Simulation summary

When orthorhombic germanium disulfide in Ibam (-2.4% biaxial strain in the (001) plane) is calculated with HSE06+D3(BJ), the calculated min. direct gap is 3.151 eV.